1. intermetallic LiGa2 (R-3m, No. 166): r2SCAN E_f -0.19 eV per atom
2. HgMn5Rb2Te8Tl2 (Pba2, No. 32): r²SCAN+rVV10 E_f -0.65 eV per atom
3. rock-salt gallium nitride: r2SCAN E_f -0.18 eV per atom; vs observed: GaN (P63mc): formation enthalpy -37.7 kcal/mol (standard heat of formation extracted from N2 equilibrium pressure curve, equilibrium N2 pressure)
4. Hf(TeO3)2 (R-3): r²SCAN+rVV10 E_f -1.94 eV per atom